Crystal	Space group	Method	Result
SrSc4Au5	P4/mmm	r2SCAN	mean Bader charge on strontium atoms 1.31 e; mean Bader charge on scandium atoms 1.66 e; mean Bader charge on gold atoms -1.59 e
ScRuAl	I4mm	r2SCAN	imaginary part of the interband dielectric function at 0.5 eV 1.8; imaginary part of the interband dielectric function at 0.75 eV 11; imaginary part of the interband dielectric function at 1 eV 24; imaginary part of the interband dielectric function at 1.25 eV 35; imaginary part of the interband dielectric function at 1.5 eV 29; imaginary part of the interband dielectric function at 2 eV 20
TiNbGe	I4/mmm	r2SCAN	calculated band gap 0.00 eV
Zn$_3$AuSr	I4mm	r2SCAN	stiffness matrix element C$_{11}$ 81.5 GPa; stiffness matrix element C$_{12}$ 46.6 GPa; stiffness matrix element C$_{13}$ 61.4 GPa; stiffness matrix element C$_{33}$ 80.7 GPa; stiffness matrix element C$_{44}$ 26.2 GPa; stiffness matrix element C$_{66}$ 14.3 GPa
Ca$_2$GeSi	Amm2	r2SCAN	ΔE$_f$ -0.68 eV atom⁻¹
C13H9AgN4O3	Cc	r2SCAN+rVV10	bulk modulus 18 GPa
PdCa$_2$SrBa	P4/mmm	r2SCAN	total magnetic moment per atom 0.11 μB/atom
IrMgB	P6$_2$22	r2SCAN	L* 74; a* coordinate in CIELAB color space 1; CIE 1976 b* coordinate 0.00; C* 1